Computed values

tetragonal Au1 Rh8 [I4/mmm] | r2SCAN | average DOS within approximately ±0.2 eV of the Fermi level 1.548 states/eV per atom
delafossite CuInO2 [R-3m], +1.5% shear strain between [1-100] and [11-20] | r2SCAN+D3(BJ)+SOC (remark: doubtful) | hole effective mass (harmonic mean over directions) 3.010 m0
tetragonal Al4 Co1 Ir5 [P4/mmm] | PET-OMat-S (machine-learned potential) | formation energy -0.72 eV atom⁻¹
UCo3 [R-3m], +4.5% biaxial strain in the (0001) plane | r2SCAN-L | calculated bandgap 0.00 eV
Co5Ga4Al [P4/mmm], +0.75% uniaxial strain along [110] | PET-OMat-S (machine-learned potential) | volume 11.9 Å³ per atom
monoclinic ordered Ga₀.₄Al₀.₆P [Cm], ε_[100] = -1.5%, uniaxial | N12 | median optical excitation energy 4.797 eV
trigonal As1 In6 P4 Sb1 [P3m1], under biaxial strain of -3% in the (0001) plane, other dimensions fixed | r2SCAN | ⟨d_NN⟩ 2.553 Å | distance from indium to the closest atom in its first coordination shell 2.529 Å | distance from In to its farthest first-shell neighbor 2.786 Å
tetragonal Hf1 N1 Nb1 [P4/nmm] | mBEEF | average DOS within approximately ±0.2 eV of the Fermi level 0.466 states/eV per atom
tetragonal Be1 Li2 Se4 Sn1 [I4̄], P = 1.5 GPa | r2SCAN (remark: doubtful) | average electron effective mass 0.71 m0
Sc3GaSe3S3 [R3] | PBEsol | average electron effective mass 0.89 m0
perovskite potassium tantalate, -1% biaxial strain parallel to (110) | MACE-MPA-0 (machine-learned potential) | strain energy 2.948 meV atom⁻¹ | ⟨σ_∥⟩ (tension positive) -3.663 GPa
Ga2Al2AsSb3 [Fmm2] | PET-OMat-S (machine-learned potential) | formation energy -0.20 eV atom⁻¹
tetragonal Co2 Mo1 Nb1 Si4 [P4̄m2] | SCAN+rVV10 | average DOS within approximately ±0.2 eV of the Fermi level 0.829 states/eV per atom
orthorhombic Ba1 Cs2 Te2 [Ibam] | PET-OMAD-S+D3(BJ) (machine-learned potential) | volume 51.1 Å³ per atom
AmOBr, sheet, +2.25% biaxial strain in its plane | HSE06 (remark: doubtful) | calculated bandgap 2.28 eV
orthorhombic As3 B2 Bi1 In2 [Fmm2] | r2SCAN | formation energy 0.23 eV atom⁻¹
orthorhombic Au9 Cu1 Ni2 [Cmmm] | PBEsol (remark: without LO-TO splitting) | highest optical phonon frequency at Γ 215 cm^-1
C4H8N2O2Se [P-1], -0.5% biaxial strain in the (010) plane | r2SCAN+D3(BJ) | volume 9.6 Å³ per atom
orthorhombic ordered In₀.₂Al₀.₈As₀.₂Sb₀.₈ [Imm2] | PET-OMAD-S (machine-learned potential) | formation energy -0.15 eV atom⁻¹
monoclinic Al2 Ti2 W1 [C2/m], under biaxial strain of +2.4% in the (001) plane, other dimensions fixed | PET-OMat-S (machine-learned potential) | strain energy 17.73 meV atom⁻¹ | ⟨σ_∥⟩ (tension positive) 6.919 GPa
tetragonal Au7 V1 [I4/mmm], at the lattice parameters of VPd₇ | r2SCAN | average DOS within approximately ±0.2 eV of the Fermi level 0.390 states/eV per atom | electron spin polarization in an energy window around E_F 33.90 % | largest atomic spin magnetic moment 2.197 μB
tetragonal germanium disulfide [I4̄2d], -1% biaxial strain parallel to (100) | PBEsol | average electron effective mass 0.78 m0
rhombohedral Ag4 Co1 Ni3 [R3m] | PBEsol | volume 13.6 Å³ per atom
RhAgF6 [R-3] | r2SCAN | calculated bandgap 0.00 eV
rhombohedral Al7 Mo6 [R3̄m], ε_[0001] = -1%, uniaxial | EAM (force field) (remark: doubtful: it relaxed to a cell whose proportions differ from the given one's by over 8%) | strain energy 1.033 meV atom⁻¹ | σ_uniaxial (tensile > 0) -2.022 GPa
cubic Mg1 Nb1 Ni2 [Fm3̄m] | PBEsol | incompressibility 161 GPa
orthorhombic La5 P4 S1 [Immm] | HSE06 | average DOS within approximately ±0.2 eV of the Fermi level 0.191 states/eV per atom
orthorhombic Co4 Ir3 Ru1 [Pmmm] | PBEsol | average DOS within approximately ±0.2 eV of the Fermi level 1.219 states/eV per atom | electron spin polarization in an energy window around E_F -6.03 % | largest atomic spin magnetic moment 0.835 μB
trigonal As2 La1 Na3 [P3̄m1] | RPA@r2SCAN | formation energy -0.86 eV atom⁻¹
rhombohedral Ag2 Ga1 La4 Zn1 [R3̄m], R3̄m-type order, 50% pairs of dissimilar atoms | r2SCAN | formation energy -0.39 eV atom⁻¹
orthorhombic Fe13 Ni1 [Amm2] | PBEsol (remark: doubtful) | a-axis length 3.878 Å | unit-cell edge length b 2.421 Å | lattice parameter c 29.75 Å | ρ_calc 9.331 g/cm³ | ⟨d_NN⟩ 2.389 Å | distance from iron to the closest atom in its first coordination shell 2.377 Å
trigonal Ge1 Hf1 O8 Si2 [P3], under biaxial strain of +1.6% in the (0001) plane, other dimensions fixed | HSE06@PBE | calculated minimum direct band gap 6.411 eV